First-principles data

According to r2SCAN meta-GGA, SrLa3Mn4Sn4 [P4mm] has a volume per atom of 26.9 A^3/atom.